Simulation summary

Within transition-state theory on RPBE with r²SCAN+rVV10's prefactor, Fe/Cu(110) (single adatom) (remark: the same calculation in r2SCAN+rVV10 missed its lab check on barriers; the adatom is metastable, as it's lower once it enters or rearranges the surface; the prefactor is assumed, and may be tenfold off) is found to have a site-exchange rate per path with a top-layer atom, 25 °C of 1e+07 s⁻¹, a site-exchange rate per path with a top-layer atom, 100 °C of 1.3e+08 s⁻¹, a site-exchange rate per path with a top-layer atom, 250 °C of 2.3e+09 s⁻¹ and a site-exchange rate per path with a top-layer atom, 400 °C of 1.1e+10 s⁻¹.